Calculated properties

DFT (PBEsol) predicts that CaTiO3 (perovskite) (stress-free Pnma structure, pseudocubic axes a ≤ b ≤ c, single domain, 0 K, constant strain) (remark: the same calculation in r2SCAN+rVV10 missed its lab check; a very soft mode makes the permittivity uncertain along one axis; functionals disagree over twofold along one direction; the soft mode is very sensitive to the pseudopotentials; its symmetry isn't settled; r2SCAN+rVV10 overestimates undoped CaTiO3's permittivity) has a lower bound on the mean static permittivity of 1200, a static dielectric tensor component εaa of 495, a lower bound on the static permittivity along b of 1600 and a lower bound on the static permittivity along c of 1600.
RPBE//rev-vdW-DF2 gives the dissociation of adsorbed cyclo[C(CH2CH3)(SiI2)CHCHCHCH] into adsorbed EtCp and SiI2 on the Si-terminated (111) surface of CoSi2 (remark: not checked against measurements) a reaction energy with each species adsorbed separately of -0.57 eV.
r²SCAN+rVV10 gives the reaction Si-H* + Ru(tmm)(CO)3 → Si-Ru(CO)3(tmm·H)* (Ru(tmm)(CO)3 = tricarbonyl(trimethylenemethane)ruthenium) at a full inhibitor layer of butylphosphonic acid (bound by BuPO3H2 + H* → PC4H10O3* + H2; 5.1 per nm²) on Si(100)-(2×1):H with one H per dimer atom (1.18 nm² surface unit cell) (remark: not checked against measurements; a surface atom is drawn up, over an unknown barrier; from a constrained structure, not a true saddle; its electronic state is in doubt; other bonds change too) an ETS relative to the separated reactants of 5.86 eV, an activation barrier from the adsorbed state of 6.31 eV and a ΔETS = ETS(with inhibitor) − ETS(without inhibitor), best site on each surface of 4.67 eV.
hybrid DFT (HSE06) predicts that a defect pair of a carbon-for-oxygen substitution and a carbon-for-silicon substitution (C_O–C_Si) in low quartz (SiO2) (charge +1, spin 1/2, about C1 symmetry, nucleus: O with 1 C at 1.33 Å and 1 Si at 1.67 Å, 1.33 Å from the atom with the most spin) has an isotropic hyperfine parameter a for ¹⁷O of -19.0 MHz, an anisotropic ¹⁷O hyperfine coupling constant b (A∥ = a + 2b) of -30.2 MHz, a ¹⁷O quadrupole coupling constant of -9.53 MHz, an asymmetry parameter η of 0.35, a Voronoi spin population of the atom of 0.160 electrons and a s-orbital spin population in the atom's PAW sphere of 0.003 electrons.
r²SCAN-D4//ωB97X-D3(BJ) predicts that dissociative electron capture by gaseous InCl2(AsH3) to give InCl(AsH3) + Cl⁻ (remark: not checked against measurements) has a thermochemical reaction threshold ΔE(0 K) of -1.31 eV.
HSE06-D3(BJ)//r²SCAN+rVV10 predicts that the reaction O-AlEt2* + H2O → O-AlEt(OH)* + C2H6 (co-reactant's ligand exchange; following O-H* + AlEt3 → O-AlEt2* + C2H6; the grafted Al is bonded to one O and one OH of the surface) on hydroxylated α-Al2O3(0001), with 15.3 bridging OH per nm² (1.37 nm² cell) (remark: not checked against measurements) has an adsorption energy of the reactant before it reacts (negative values mean binding) of -0.66 eV, a reaction energy from separated reactants to separated products of -1.67 eV, an energy of reaction from isolated reactants to adsorbed products, before any product desorbs of -1.99 eV and an energy cost of desorbing the gaseous product from the surface of 0.32 eV.
ωB97M-V/SMD//B3LYP-D4 predicts that the fourth intermediate in the aqueous cleavage of the Si-N bond of SiF3-NHSiH3 (a cluster model of silicon nitride) by NH2O⁻ (3 further explicit waters, etchant at 1 mol/L, associative path; at this point: adduct) has a Si-N WBO (bond to leaving group) of 0.58, an IAO partial charge of the central Si of 1.88 e and an IAO atomic charge on the departing N atom of -1.18 e.
optB88-vdW//rev-vdW-DF2 predicts that the reaction CF3C(O)2CHC(CF3)O* → hfac* + O* on Ir(111) (hfac: hexafluoroacetylacetonate) (remark: not checked against measurements) has a reaction energy with each species adsorbed separately of -0.14 eV.
transition-state theory with Eckart tunneling on ωB97M-V//ωB97X-D3(BJ) gives the gas-phase reaction MoO2Br2 + HOSiH2OSiH2OH → MoO(OSiH2OSiH2OH)(OH)Br2 (second reactant: a molecular model of a pair of neighbouring silanols; surface modeled: silica) (remark: not checked against measurements; a proton relay through the neighboring OH wasn't searched, and can be far lower; another of the model's groups binds in the highest saddle, which may lie too low) a log10(k∞/cm³ molecule⁻¹ s⁻¹) at 100 °C of -22.2, a log10(k∞/cm³ molecule⁻¹ s⁻¹) at 200 °C of -21.1, a log10(k∞/cm³ molecule⁻¹ s⁻¹) at 300 °C of -20.4 and a log10(k∞/cm³ molecule⁻¹ s⁻¹) at 400 °C of -19.8.
DFT (r2SCAN) gives a defect pair of a phosphorus-for-carbon substitution and interstitial carbon (P_C–C_i) in 4H-SiC (4H polytype, charge +1, C1 symmetry, local vibrational mode: the 2nd highest of 2) (remark: may lie within the host's longitudinal optical band) a harmonic frequency of 966 cm⁻¹.
rev-vdW-DF2//r²SCAN+rVV10 predicts that the reaction AlMe3 → AlMe2* + Me* (AlMe3 = trimethylaluminium) at a full inhibitor layer of acetic acid (bound by AcOH → C2H3O2* + ½ H2; 7.6 per nm²) on clean Ru(0001) surface (1.57 nm² surface unit cell) (remark: not checked against measurements; from a constrained structure, not a true saddle; the inhibitors move aside, over an unknown barrier) has an ETS relative to the separated reactants of 2.82 eV and an activation barrier from the adsorbed state of 3.44 eV.
PBEsol on rescaled r²SCAN geometries (VASP) gives Zr_Ag at the (111) intrinsic stacking fault in Ag (Fm-3m, #225) (remark: not checked against measurements) a segregation energy at the site closest to the fault plane (negative = bound) of 0.031 eV and a ΔE_seg (most favorable site near the fault, negative = segregation favored) of 0.004 eV.